Calculated properties

GGA-PBEsol gives the band of the O-H stretch of OH bonded to two Al (one mode per cell) at the reacting site after the step O-SiMe3* + TiCl4 → O-TiCl3* + SiMe3Cl (earlier: SiMe3(NMe2) binds at O-H and loses NMe2 as HNMe2) on OH-terminated α-Al2O3(0001) with 15.3 bridging OH nm⁻² (cell covering 1.4 square nanometres) (remark: such values missed their lab check in r2SCAN+rVV10; the product may have lower forms) an ω_harm of 3738 1/cm. rev-vdW-DF2 gives the band of the bend of NH bonded to two Si (mixed with the torsion of OH bonded to Si; the lower in wavenumber of 2 such; one mode per cell) at the reacting site before the step O-H* + Hf(NMe2)4 → O-Hf(NMe2)3* + HNMe2 on (0001) surface of β-Si3N4 bearing 6.0 OH and 6.0 NH per square nanometer (cell covering 1.5 square nanometres) (remark: such values missed their lab check in r2SCAN+rVV10) an ω_harm of 817 1/cm. GGA-PBEsol gives the band of the Si-O stretch of OH bonded to Hf and Si (one mode per cell) at the reacting site before the step O-HfCl3* + Me2NNH2 → O-HfCl2(NHNMe2)* + HCl (earlier: HfCl4 binds at O-H and loses Cl as HCl) on α-cristobalite SiO2(101) with 4.9 single silanols per nm² (1.6 nm² cell) (remark: such values missed their lab check in r2SCAN+rVV10; less sure, as it couples to atoms that were held) an ω_harm of 807 1/cm. GGA-PBEsol predicts that the band of the bend of SiH bonded to three Si (mixed with the bend of SiH bonded to Ge and two Si; 4 modes per cell) beside the reacting site before the step SiH2Cl2(g) → SiH2Cl* + Cl* (at two bonded surface atoms (bare Si and bare Ge)) on H/Si(110) (H-capped everywhere but the reacting site) (cell covering 1.3 square nanometres) has an intensity-weighted average harmonic wavenumber of 588 1/cm. GGA-PBEsol predicts that the band of the O-H stretch of weakly hydrogen-bonded OH bonded to two Hf (the lower in wavenumber of 2 such; one mode per cell) at the reacting site after the step O-H* + (O)2HfCl2* → (O)3HfCl* + HCl (earlier: HfCl4 binds at O-H and loses Cl as HCl, then the grafted group loses Cl as HCl to another O-H; one surface proton had also moved) on OH-terminated monoclinic HfO2(001) (7.6 bridging OH nm⁻²) (cell covering 1.1 square nanometres) (remark: such values missed their lab check in r2SCAN+rVV10; the product may have lower forms) has an ω_harm of 3463 1/cm. GGA-PBEsol gives the band of the skeletal bend at N bonded to two C and Ge (mixed with the skeletal bend at Ge bonded to three Ge and N; one mode per cell) at the reacting site after the step Hf(NEtMe)4 → Hf(NEtMe)3* + NEtMe* on clean Ge(100)-p(2×2) with buckled dimers (cell covering 1.3 square nanometres) (remark: another conformer than in r2SCAN+rVV10; the product may have lower forms) an ω_harm of 352 1/cm. PBEsol at r2SCAN's lattice gives the (F_O–V_Hf) defect complex in tetragonal hafnium silicate (space group I41/amd) (charge -1, C1 symmetry, local vibrational mode: the 3rd highest of 3 found about its light atoms, in a phonon gap) (remark: its lab check passed, but had no case like this; may lie within the host's longitudinal optical band) a harmonic vibrational wavenumber of 705 1/cm. GGA-PBEsol gives the band of the torsion of CH3 bonded to N (mixed with the skeletal bend at Hf bonded to five N; rock of CH3 bonded to N; one mode per cell) at the reacting site after the step N-H* + Hf(NMe2)4 → N-Hf(NMe2)3* + HNMe2 on (10-10) surface of AlN with one NH2 group bonded to each outermost aluminum and one hydrogen atom to each outermost nitrogen (cell covering 0.9 square nanometres) (remark: the product may have lower forms; less sure, as it couples to atoms that were held) an ω_harm of 297 1/cm. GGA-PBEsol gives the band of the C-C stretch of CH3 bonded to C (mixed with the rock of CH3 bonded to C; O-C stretch of CH bonded to two C and O; the lower in wavenumber of 2 such; one mode per cell) at the reacting site after the step AlMe2(OiPr) → AlMe(OiPr)* + Me* on bare molybdenum (110) substrate (cell covering 1.1 square nanometres) (remark: such values missed their lab check in r2SCAN+rVV10; the product may have lower forms) an ω_harm of 900 1/cm. PBEsol at r2SCAN's lattice gives the (N_O–H_i) defect complex in alpha-tin monoxide (charge 0, C1 but nearly Cs symmetry, local vibrational mode: the 3rd highest of 4, a bend or wag of H across its bond to N) a harmonic vibrational wavenumber of 617 1/cm. r2SCAN+rVV10 gives the band of the symmetric C-H stretch of CH3 bonded to Si (the lower in wavenumber of 2 such; one mode per cell) at the reacting site after the step O-H* + O-SiMe2(NMe2)* → (O)2SiMe2* + HNMe2 (earlier: SiMe2(NMe2)2 binds at O-H and loses NMe2 as HNMe2) on amorphous InGaZnO4 with a surface OH density of 6.9 nm⁻² (cell covering 1.2 square nanometres) (remark: such values missed their lab check in r2SCAN+rVV10; one small patch, and a learned potential made the glass; the product may have lower forms) an ω_harm of 2977 1/cm, an anharmonic vibrational frequency in the Morse approximation of 2849 1/cm and a ν̃_harm with H replaced by ²H of 2138 1/cm. r2SCAN+rVV10 predicts that a gain peak (mostly the antisymmetric deformation of CH3 bonded to N) in the infrared difference spectrum (after less before, reacting groups only, field normal to the surface, 20 cm-1 line width) of the step SiMe3(NMe2) → SiMe3* + NMe2* on bare gold (111) substrate (cell covering 1.2 square nanometres) (remark: such values missed their lab check in r2SCAN+rVV10; the real surface's full reconstruction is left out; the product may have lower forms) has an ω_harm of 1473 1/cm. PBEsol at r2SCAN's lattice predicts that N_i in zinc blende boron nitride (charge 0, D2 but nearly D2d symmetry, local vibrational mode: the highest of 2, mainly a stretch of N-N) has a harmonic vibrational wavenumber of 1686 1/cm. r2SCAN+rVV10 predicts that the band of the antisymmetric Si-C stretch of CH3 bonded to Si (mixed with the rock of CH3 bonded to Si; 2 modes per cell) at the reacting site after the step SiHMe3 → SiMe3* + H* on bare iridium (111) substrate (cell covering 1.0 square nanometres) (remark: such values missed their lab check in r2SCAN+rVV10; the product may have lower forms) has an intensity-weighted average harmonic wavenumber of 669 1/cm and a ν̃_harm with H replaced by ²H of 527 1/cm. r2SCAN+rVV10 predicts that the band of the Ru-C stretch of C bonded to O and Ru (mixed with the skeletal bend at C bonded to three C and Ru; skeletal bend at Ru bonded to three Al and six C; one mode per cell) at the reacting site after the step Ru(dmbd)(CO)3 → Ru(dmbd)(CO)2* + CO* (dmbd = 2,3-dimethylbutadiene) on bare aluminum (111) substrate (cell covering 1.1 square nanometres) (remark: such values missed their lab check in r2SCAN+rVV10; the product may have lower forms) has an ω_harm of 460 1/cm. r2SCAN+rVV10 gives a loss peak (mostly the O-H stretch of OH bonded to two Zr) in the infrared difference spectrum (after less before, reacting groups only, field normal to the surface, 20 cm-1 line width) of the step O-H* + HfCl4 → O-HfCl3* + HCl on OH-terminated monoclinic ZrO2(001) (7.5 bridging OH nm⁻²) (cell covering 1.1 square nanometres) (remark: such values missed their lab check in r2SCAN+rVV10; the product may have lower forms) an ω_harm of 3813 1/cm. GGA-PBEsol predicts that the band of the skeletal bend at Mo bonded to Cl and three O (mixed with the skeletal bend at Y bonded to six O; Y-O stretch of O bonded to Mo and Y; 2 modes per cell) at the reacting site after the step O-H* + MoO2Cl2 → O-MoO2Cl* + HCl on hydroxyl-terminated bixbyite Y2O3(111) with 3.1 bridging OH groups per square nanometer (cell covering 1.9 square nanometres) (remark: such values missed their lab check in r2SCAN+rVV10; the product may have lower forms) has an intensity-weighted average harmonic wavenumber of 323 1/cm. r2SCAN+rVV10 gives a loss peak (mostly the antisymmetric C-H stretch of CH3 bonded to Si) in the infrared difference spectrum (after less before, reacting groups only, field normal to the surface, 20 cm-1 line width) of the step SiMe3* → SiMe2* + Me* (earlier: SiMe3(NMe2) dissociates at its bond to NMe2) on bare Ru(0001) (1.0 nm² cell) (remark: such values missed their lab check in r2SCAN+rVV10; the product may have lower forms) an ω_harm of 3078 1/cm. RPBE at r2SCAN's lattice predicts that N on O's site next to P on Si's site in ZrSiO4 (space group I41/amd) (charge -2, Cs symmetry, local vibrational mode: the highest of 3, mainly a stretch of P-N) (remark: its lab check passed, but had no case like this; may lie within the host's longitudinal optical band) has a harmonic vibrational wavenumber of 1139 1/cm. RPBE at r2SCAN's lattice gives the (Be_Ga–V_As) defect complex in CuAu-type In0.5Ga0.5As (In and Ga in alternate (001) planes (the real alloy is mostly random), charge +2, Cs symmetry, local vibrational mode: the highest of 3, mainly a stretch of As-Be) a vibrational wavenumber in the harmonic approximation using a cell with 64 sites and a single k point of 567 1/cm. rev-vdW-DF2 predicts that the band of the bend of CH bonded to two C and Ru (the 6th highest in wavenumber of 6 such; 3 modes per cell) at the reacting site after the step RuCp2 → Ru(C5H5)* + C5H5* on bare W(110) (1.1 nm² cell) (remark: such values missed their lab check in r2SCAN+rVV10; the product may have lower forms) has an intensity-weighted average harmonic wavenumber of 760 1/cm. r²SCAN predicts that the (Si_In–V_In) defect complex in zinc blende indium phosphide (charge -1, C1 symmetry, local vibrational mode: the highest of 7, mainly a stretch of P-Si) (remark: a nearby empty level may soften the modes too much) has a harmonic vibrational wavenumber of 444 1/cm, a vibrational wavenumber in the harmonic approximation using a cell with 64 sites and a single k point of 446 1/cm and a harmonic vibrational frequency with silicon-30 substituted for the defect's silicon-28 atom of 434 1/cm. PBEsol at r2SCAN's lattice gives the (C_Si–H_i) defect complex in zinc blende silicon carbide (3C polytype, charge +1, C3v symmetry, local vibrational mode: the 2nd highest of 4, 2-fold degenerate) (remark: may lie within the host's longitudinal optical band) a vibrational wavenumber in the harmonic approximation using a cell with 90 sites and a single k point of 1009 1/cm. RPBE at r2SCAN's lattice gives O on P's site next to Si on Ga's site in zinc-blende GaP (space group F-43m) (charge 0, Cs symmetry, local vibrational mode: the 2nd highest of 6, an asymmetric P-Si-P stretch) a vibrational wavenumber in the harmonic approximation using a cell with 64 sites and a single k point of 487 1/cm.